DFT results

Task: estimate the r2SCAN meta-GGA result for ScMnAl (space group Imma).
Answer: density of states within about 0.2 eV of the Fermi energy 0.828 states/eV per atom and highest spin moment of any atom 3.106 Bohr magnetons